DFT results

compound; space group; system; functional; result
Ca2LaCP; P4mm; +1.5% biaxial strain in the (001) plane; PET-OMAD-S (machine-learned potential); "E_strain 2.283 meV atom⁻¹; mean in-plane stress (negative in compression) 0.854 GPa"
InGaSeTe; P-3m1; -1% biaxial strain in the (0001) plane; r2SCAN+rVV10; "E_strain 1.711 meV atom⁻¹; mean in-plane stress (negative in compression) -0.873 GPa"
InGa3Se4; P3m1; +1.2% uniaxial strain along [11-20]; revPBE+D3(BJ); "E_strain 0.894 meV atom⁻¹; uniaxial stress (tension positive) 0.837 GPa"
MoTe2 (molybdenum ditelluride); -; freestanding sheet, +2.4% biaxial strain in its plane; PET-OMat-S (machine-learned potential); "E_strain 13.06 meV atom⁻¹; average in-plane stress (tensile positive) 2.273 N/m"
eskolaite (chromium(III) oxide); -; -3% biaxial strain in the (0001) plane, other dimensions held; CHGNet 0.3.0 (machine-learned potential); "E_strain 26.05 meV atom⁻¹; mean in-plane stress (negative in compression) -15.70 GPa"
MoO3 (molybdenum(VI) oxide); Cmcm; +1% biaxial strain in the (010) plane; rev-vdW-DF2; "E_strain 3.044 meV atom⁻¹; mean in-plane stress (negative in compression) 4.010 GPa"
SnGeSe2; Pmn21; +3.6% biaxial strain in the (010) plane, other dimensions held; rev-vdW-DF2; "E_strain 15.56 meV atom⁻¹; mean in-plane stress (negative in compression) 2.543 GPa"
WMoSe4; Pmmn; -1% uniaxial strain along [010]; PBE+D3(BJ); "E_strain 0.425 meV atom⁻¹; uniaxial stress (tension positive) -0.709 GPa"
enargite-type copper selenophosphate; -; -0.5% biaxial strain in the (100) plane; PET-OMAD-S (machine-learned potential); "E_strain 0.391 meV atom⁻¹; mean in-plane stress (negative in compression) -0.626 GPa"
Sr2TiSnO6; P4/mmm; +4.5% shear strain between [110] and [001]; rigid-ion Morse (force field); "E_strain 8.410 meV atom⁻¹; shear component of the stress tensor 4.707 GPa"
trigonal tellurium; P3221; +1% uniaxial strain along [1-100]; PBE+D3(BJ); "E_strain 0.303 meV atom⁻¹; uniaxial stress (tension positive) 0.298 GPa"
GeSi2N4; Pm; +3% uniaxial strain along [010]; PET-OMAD-S (machine-learned potential); "E_strain 12.45 meV atom⁻¹; uniaxial stress (tension positive) 11.88 GPa"
akimotoite (magnesium metasilicate); -; -3% biaxial strain in the (0001) plane; r2SCAN; "E_strain 31.20 meV atom⁻¹; mean in-plane stress (negative in compression) -19.37 GPa"
cotunnite (lead(II) chloride); -; -1.6% uniaxial strain along [100]; SevenNet-l3i5 (machine-learned potential); "E_strain 0.491 meV atom⁻¹; uniaxial stress (tension positive) -0.348 GPa"
Au2P3; C2/m; -1.6% uniaxial strain along [010]; PET-MAD-S 1.6 (machine-learned potential); "E_strain 1.228 meV atom⁻¹; uniaxial stress (tension positive) -1.325 GPa"
GaInN2; R-3m; -2.4% biaxial strain in the (0001) plane; GFN1-xTB (tight binding); "E_strain 9.657 meV atom⁻¹; mean in-plane stress (negative in compression) -5.323 GPa"